DFT results

- rhombohedral InSb2Te4 (R-3m, rhombohedral): anisotropic Eliashberg theory in r2SCAN superconducting transition temperature from anisotropic Eliashberg theory with the r2SCAN functional 6.3 K
- hexagonal Tc2N (P63/mmc, hexagonal): phonons alone in r2SCAN, at 300 K electron MFP at room temperature (r²SCAN, incl. SOC correction if any) 4.3 nm, intrinsic (phonon-limited) resistivity ρ at room temperature 25.30 μΩ cm
- orthorhombic La3Al2Sn2 (Immm, orthorhombic): r2SCAN+rVV10 cell volume per atom 28.9 Å³ per atom
- trigonal NaSc2S3 (P-3m1, trigonal): r²SCAN rigidity modulus 46 GPa, E-modulus 113 GPa